With r²SCAN, we obtain for Ag2RuV(100) surface (space group P4/nmm) (8.8 Å film) a work function of 4.19 eV.

With HSE06, we obtain for a neutral Ag vacancy (site 5 of 7) in AuAg14Zn (space group Amm2) (32-atom cell) a DOS near EF (about ±0.4 eV) of 0.206 states/eV per atom.

Calculations on AgPt5Ca6(010) surface (space group Cmmm) (22.0 Å film) with r²SCAN yield a mean nearest-neighbour (NN) spacing of 2.958 Å, an extent of the slab's atomic coordinates along the surface normal of 20.02 Å and a shortest interatomic distance of 2.854 Å.

With r²SCAN+SOC, we obtain for Te substituting for Se in Sc2Se (space group P-3m1) (1 in 9) (remark: doubtful: it includes the strain energy of another functional's geometry) an energy of substitution of 1.56 eV.

With PBEsol, we obtain for Sr2IrZn (space group R3m) a calculated bandgap energy of 0.00 eV.

With optB88-vdW, we obtain for a neutral S monovacancy (V(S)) (site 7 of 8) in WNbS4 (space group R3m) (36-atom cell) a DOS near EF (about ±0.4 eV) of 0.399 states/eV per atom.

With MS-B86bl, we obtain for PdTiP(001) surface (space group Pnma) (14.6 Å film) a DOS near EF (about ±0.2 eV) of 0.796 states/eV per atom.

Calculations on a Pt-for-Cu substitution (Pt(Cu)) in Cu2B2S3Se (space group C2) (1 in 8) with MACE-MPA-0+D3(BJ) (machine-learned potential) yield an energy of substitution of 0.85 eV.